We ran r2SCAN+rVV10 on ZnSnSbAs (I212121, no. 24) and found that its bulk over shear modulus is 1.86, its longitudinal sound speed is 4.12 km/s, its transverse sound speed is 2.31 km/s, its mean sound speed is 2.57 km/s, its Debye temperature is 252 K and its minimum lattice thermal conductivity is 0.53 W/(m K).